- 4H-GaSe: at 0 K, r2SCAN+rVV10 maximum rij^S 0.16 pm/V, largest n³r at constant strain 2.3 pm/V, clamped (n³r/ε)_max with ε along the field 0.348 pm/V